## a-SiO2 slab with 4.1 surface OH per nm², reaction FC6H4NH2 → C6H5FN* + H* (by N-H scission, opening one of the surface's Si-O bonds), surface cell area 1.45 nm², p = 10 Pa
transition-state theory on r2SCAN+rVV10 results
remark: this method missed its lab check on sticking probabilities; one patch of a glass that a learned potential made; the slab has a lower form; with estimated vibrations
log10(ν / s⁻¹) of the reaction out of the adsorbed state at 250 °C: 12.7
base-10 logarithm of the unimolecular rate constant from the adsorbed state in s⁻¹ at 250 °C: -4.6